Task: estimate the r2SCAN meta-GGA result for K2PtSb2 [Cmcm].
Answer: density 5.25 g/cm³, energy above competing phases 45 meV/atom, cohesive energy 3.04 eV/atom and states at Fermi level 0.61 per eV per atom

Task: estimate the HSE06 hybrid DFT result for SrMgC2O6 [R32, rhombohedral].
Answer: calculated band gap 6.77 eV

Q: What does r2SCAN meta-GGA give for Rh4Y13Sb9Te4 [P-1, triclinic]?
A: The density is 6.33 g/cm³, the energy above competing phases is 44 meV/atom, the cohesive energy is 4.89 eV/atom and the states at Fermi level is 0.11 per eV per atom.

Task: estimate the r2SCAN+rVV10 result for Bi2TeSe2 [P3m1].
Answer: energy of formation -0.39 eV/atom
Experiment gives Bi2TeSe2 (R-3m) a formation enthalpy of -128 kJ/mol, or -0.265 eV/atom.